DFT results

1. CsCN5 (10-2) (P21/c), a half-occupied layer of N termination above N, from the bulk band edges: HSE06 electron affinity 2.57 eV
2. Bi12SiO20 (I23), (100) surface, ending in 2 O over Bi2O2, from the bulk band edges: HSE06 electron affinity 2.81 eV
3. Ba2GeTe2S2 (001) (P21/m), Ba termination above Te and 2 S, from the bulk band edges: r2SCAN+rVV10 electron affinity 2.55 eV
4. In2MgF4 (010) (C2/c), 2 F termination above 2 In, from the bulk band edges: r2SCAN electron affinity 2.64 eV
5. As2SeS2 (110) (P21/c), As termination above Se, from the bulk band edges: r2SCAN+rVV10 electron affinity 4.25 eV
6. Co-åkermanite (CoCa2Si2O7), (100) facet, O termination above Ca, from the bulk band edges: r2SCAN+U electron affinity 2.52 eV
7. YAlO3 (Pnma), (110) surface, ending in O over half a plane of O and Y, from the bulk band edges: HSE06 electron affinity 0.36 eV
8. IrIn6O12 (0001) (R-3), 3 O termination above 3 O and 3 In, from the bulk band edges: r2SCAN electron affinity 5.75 eV
9. Sc2Se2O10Te (001) (P21/c), O termination above O, Se and Te, from the bulk band edges: r2SCAN electron affinity 3.58 eV
10. C6H8Cl2CuN2 (C2/m), (20-1) surface, ending in Cl over 2 H, from the bulk band edges: r2SCAN+rVV10 electron affinity 5.61 eV
11. Sr2CoSbO6 (C2/m), (001) surface, ending in half a plane of Co over O, from the bulk band edges: r2SCAN+U electron affinity 3.57 eV
12. HfCa4N4 (2-21) (P-1), CaN (out of HfCa4N4) termination above Ca3HfN3 (out of HfCa4N4) and HfCa4N4, from the bulk band edges: HSE06 electron affinity 1.25 eV
13. Mo4ThK4O16 (100) (I41/a), O (out of MoO) termination above K, O, Mo (out of MoO) and 2 O, from the bulk band edges: r2SCAN electron affinity 2.73 eV
14. gamma-Ge3N4 (Fd-3m), (100) surface, ending in half a plane of Ge over Ge2N4, from the bulk band edges: HSE06 electron affinity 3.45 eV
15. Ga3AlO6 (R-3), (01-12) surface, ending in 2 O over GaAl, 2 O and 2 Ga, from the bulk band edges: HSE06 electron affinity 3.87 eV
16. steedeite (Mn2NaH2Si3BO11), (01-1) facet, O termination above H (out of HO), O, H, O (out of HO) and SiO, from the bulk band edges: r2SCAN+U electron affinity 3.23 eV